Simulation summary

| Compound | Space group | Case | Functional | Remark | Result |
|---|---|---|---|---|---|
| surface step Hf(NH2)F4* + H* → Hf(NH2)F3* + HF* on the Hf/N-terminated (100) face of HfN | - | - | harmonic transition-state theory on optB88-vdW//rev-vdW-DF2 | the same calculation in rev-vdW-DF2 missed its lab check on barriers; a much lower path may exist; the path's real top is probably higher; probably too high; only an estimate, as no saddle converged; a reactant or product has no intact minimum | log₁₀(k_1/s⁻¹), forward step, per site with θ = 1 for each adsorbed reactant, T = 200 °C -33.7; log₁₀(k_1/s⁻¹), forward step, per site with θ = 1 for each adsorbed reactant, T = 300 °C -25.4; log₁₀(k_1/s⁻¹), forward step, per site with θ = 1 for each adsorbed reactant, T = 400 °C -19.6 |
| aqueous cleavage of the B-O bond of B(OH)F-OSi(OH)3 (a cluster model of borosilicate glass) by F⁻ with NH4⁺ | - | reactants plus 3 explicit H2O, preformed etchant complex conc. 1 M, associative mechanism | LC-ωPBE-D3(BJ)/SMD//B3LYP-D4 | this method missed its lab check; in ωB97M-V/SMD it lies below a neighboring minimum, so is no barrier from that side | free energy of the B–F bond-forming transition state TS1 relative to the isolated reactants at 25 °C 15.5 kJ mol⁻¹; free energy of the hydrogen-transfer transition state TS2 with respect to the isolated reactants at 25 °C 29.5 kJ mol⁻¹ |
| diffusion of the interstitial F along the (211) twin boundary in C11b MoSi2 | - | - | PBEsol | not checked against measurements; some host atoms leave their sites in the lowest form | activation energy for migration along [1-20] 1.07 eV; activation energy for migration along [21-5] 1.07 eV; migration barrier along the easiest direction, referenced to bulk 0.84 eV; migration barrier in the easiest direction minus the bulk's, plus the segregation energy -2.13 eV |
| zinc-blende SiGe | F-43m, #216 | Cd_Si defect, an ordered alloy, charge 0, spin 1, about C3v symmetry, nucleus: Si with 4 Ge at 2.36 to 2.41 Å, 2.36 Å from the atom with the most spin, mean of 3 alike | r²SCAN on HSE06 geometries | the ground state is unsure; probably depends on the cell's size | atomic spin population (Voronoi partitioning) 0.010 electrons |
| hexagonal La2O3 | - | Si_La-N_O associate, charge -2, at a 6-fold site of O, C1 but nearly Cs symmetry, local vibrational mode: the 2nd highest of 3, mainly a stretch of O-Si | RPBE at r²SCAN's lattice | its lab check passed, but had no case like this | harmonic vibrational frequency 585 1/cm |
| amorphous In-Ga mixed oxide with a molar In-to-Ga ratio of 1:1 | - | Ga atom (bonded to 4 O; 3.64 Å from the defect) at an O vacancy holding one H (charge +1; as H on metal; the missing O was bonded to 2 In and 1 Ga; nearest metals Ga at 1.7 Å, In at 2.2 Å, In at 2.3 Å, In at 3.6 Å and In at 3.7 Å) | HSE06 on r²SCAN geometries | such values missed their lab check; a learned potential made the glass; the sign means little, as η is near 1 | C_Q(⁷¹Ga) -20.0 MHz |
| short-circuited Pt/PbZr0.5Ti0.5O3/Pt heterostructure (tetragonal P4mm film, all layers (001)-oriented) | - | 16 cation planes thick, ending in (Zr,Ti)O2 below and PbO above, ordered alloy, fcc Pt strained to fit the film, abrupt single-domain model, at the bottom electrode | LDA on r²SCAN+rVV10 geometries | the same calculation in r2SCAN+rVV10 missed its lab check; includes any change in the interface's bonding | ferroelectric modulation of the electron barrier height (polarisation away from minus towards the electrode) 0.51 eV |
| HfSiO4 | I41/amd | Pt migration by the interstitial mechanism, path: the lowest for long-range travel along one line, charge +2 | r²SCAN | not checked against measurements | energy barrier to migration with the cell volume changed hydrostatically by -1.5% 1.127 eV; energy barrier to migration with the cell volume changed hydrostatically by +1.5% 1.112 eV; migration energy at -2% biaxial strain in the (001) plane 1.203 eV; migration energy at +2% biaxial strain in the (001) plane 1.033 eV; minimum hopping barrier among orientations at ε = -1% under uniaxial stress σ ∥ [100] 1.152 eV; minimum hopping barrier among orientations at ε = +1% under uniaxial stress σ ∥ [100] 1.111 eV |